Computed values

When O-deficient site (V_O) with added N close to the a-Al2O3/a-InGa3Zn2O8 interface (5.2 angstroms inside the Al2O3 (amorphous) from interface 1) is calculated with hybrid DFT (HSE06) (remark: one site in one model), the intrinsic atomic orbital (IAO) partial charge of N in charge state +3 is -0.13 e and the Hirshfeld spin on the main spin-bearing atom, N, q = +3 is 0.99 μB.